DFT results

- LaZn7 in Immm: r2SCAN PDOS(EF) of lanthanum 5d orbitals per eV per atom of La 0.84, PDOS(EF) of lanthanum 4f orbitals per eV per atom of La 0.11, PDOS(EF) of zinc 3d orbitals per eV per atom of Zn 0.006
- hexagonal Ba5GaAl5 intermetallic in P-6m2: r2SCAN PDOS(EF) of barium 5d orbitals per eV per atom of Ba 0.45, PDOS(EF) of gallium 4s orbitals per eV per atom of Ga 0.006, PDOS(EF) of gallium 4p orbitals per eV per atom of Ga 1.08, PDOS(EF) of aluminum 3p orbitals per eV per atom of Al 0.31
- In15GaSn4 in P4/mmm: r2SCAN PDOS(EF) of indium 5s orbitals per eV per atom of In 0.12, PDOS(EF) of indium 5p orbitals per eV per atom of In 0.22, PDOS(EF) of gallium 4s orbitals per eV per atom of Ga 0.091, PDOS(EF) of gallium 4p orbitals per eV per atom of Ga 0.27, PDOS(EF) of tin 5s orbitals per eV per atom of Sn 0.073, PDOS(EF) of tin 5p orbitals per eV per atom of Sn 0.39
- CoNi in P-6m2: r2SCAN PDOS(EF) of cobalt 3d orbitals per eV per atom of Co 0.82, PDOS(EF) of nickel 3d orbitals per eV per atom of Ni 0.85
- Ca2Ag3AlGe4 in P-4m2: r2SCAN PDOS(EF) of calcium 3d orbitals per eV per atom of Ca 0.15, PDOS(EF) of silver 4d orbitals per eV per atom of Ag 0.064, PDOS(EF) of aluminum 3p orbitals per eV per atom of Al 0.039, PDOS(EF) of germanium 4s orbitals per eV per atom of Ge 0.043, PDOS(EF) of germanium 4p orbitals per eV per atom of Ge 0.33
- orthorhombic LaPdSn3 intermetallic in Pmn2_1: r2SCAN PDOS(EF) of lanthanum 5d orbitals per eV per atom of La 0.27, PDOS(EF) of lanthanum 4f orbitals per eV per atom of La 0.091, PDOS(EF) of palladium 4d orbitals per eV per atom of Pd 0.091, PDOS(EF) of tin 5s orbitals per eV per atom of Sn 0.034, PDOS(EF) of tin 5p orbitals per eV per atom of Sn 0.21
- monoclinic La3Mg2In4 intermetallic in C2/m: r2SCAN PDOS(EF) of lanthanum 5d orbitals per eV per atom of La 0.94, PDOS(EF) of lanthanum 4f orbitals per eV per atom of La 0.070, PDOS(EF) of indium 5s orbitals per eV per atom of In 0.011, PDOS(EF) of indium 5p orbitals per eV per atom of In 0.37
- Ca2Pt6SiB in R-3m: r2SCAN PDOS(EF) of calcium 3d orbitals per eV per atom of Ca 0.13, PDOS(EF) of platinum 5d orbitals per eV per atom of Pt 0.14, PDOS(EF) of silicon 3p orbitals per eV per atom of Si 0.18, PDOS(EF) of boron 2p orbitals per eV per atom of B 0.21
- tetragonal TaMnAl2 intermetallic in P4mm: r2SCAN PDOS(EF) of tantalum 5d orbitals per eV per atom of Ta 0.66, PDOS(EF) of manganese 3d orbitals per eV per atom of Mn 0.52, PDOS(EF) of aluminum 3p orbitals per eV per atom of Al 0.17
- monoclinic ScHf3S6 (scandium hafnium sulfide) in C2/m: r2SCAN PDOS(EF) of scandium 3d orbitals per eV per atom of Sc 0.70, PDOS(EF) of hafnium 5d orbitals per eV per atom of Hf 1.00, PDOS(EF) of sulfur 3p orbitals per eV per atom of S 0.11
- monoclinic Sr6Sb2PS in P2_1/c: r²SCAN+rVV10 PDOS(EF) of strontium 4d orbitals per eV per atom of Sr 0.28, PDOS(EF) of antimony 5s orbitals per eV per atom of Sb 0.009, PDOS(EF) of antimony 5p orbitals per eV per atom of Sb 0.075, PDOS(EF) of phosphorus 3p orbitals per eV per atom of P 0.030, PDOS(EF) of sulfur 3p orbitals per eV per atom of S 0.016
- orthorhombic Y3Co3Zn intermetallic in Cmcm: r2SCAN PDOS(EF) of yttrium 4d orbitals per eV per atom of Y 0.56, PDOS(EF) of cobalt 3d orbitals per eV per atom of Co 0.44, PDOS(EF) of zinc 3d orbitals per eV per atom of Zn 0.011
- monoclinic Eu5O4(SeO3)2I3 in C2/m: r2SCAN PDOS(EF) of europium 5d orbitals per eV per atom of Eu 0.035, PDOS(EF) of europium 4f orbitals per eV per atom of Eu 1.62, PDOS(EF) of selenium 4p orbitals per eV per atom of Se 0.021, PDOS(EF) of iodine 5p orbitals per eV per atom of I 0.61, PDOS(EF) of oxygen 2p orbitals per eV per atom of O 0.066
- monoclinic Ba2Ca3Sn4 intermetallic in P2_1/c: r2SCAN PDOS(EF) of barium 5d orbitals per eV per atom of Ba 0.66, PDOS(EF) of calcium 3d orbitals per eV per atom of Ca 0.57, PDOS(EF) of tin 5s orbitals per eV per atom of Sn 0.006, PDOS(EF) of tin 5p orbitals per eV per atom of Sn 1.17
- VRuRhGe in I-4m2: r2SCAN PDOS(EF) of vanadium 3d orbitals per eV per atom of V 1.11, PDOS(EF) of ruthenium 4d orbitals per eV per atom of Ru 0.44, PDOS(EF) of rhodium 4d orbitals per eV per atom of Rh 0.39, PDOS(EF) of germanium 4s orbitals per eV per atom of Ge 0.019, PDOS(EF) of germanium 4p orbitals per eV per atom of Ge 0.16
- LaPdGe3 in P2/m: r2SCAN PDOS(EF) of lanthanum 5d orbitals per eV per atom of La 0.51, PDOS(EF) of lanthanum 4f orbitals per eV per atom of La 0.074, PDOS(EF) of palladium 4d orbitals per eV per atom of Pd 0.16, PDOS(EF) of germanium 4s orbitals per eV per atom of Ge 0.032, PDOS(EF) of germanium 4p orbitals per eV per atom of Ge 0.23